DFT results

We ran HSE06 (partly with r2SCAN force constants) + T-matrix and Boltzmann transport on a phosphorus substitutional on beryllium in α-BeO (direction-averaged, defect charge +1, carrier-phonon scattering not included) (remark: the same calculation in r2SCAN missed its lab check on dopants that give free carriers; the defect's scattering is probably a little low; from a small supercell, whose images affect the defect strongly) and found that its number density of defects degrading the 300 K lattice thermal conductivity by 10% is 3.8e+18 per cm³ and its number density of defects degrading the 300 K lattice thermal conductivity by 50% is 4.2e+19 per cm³.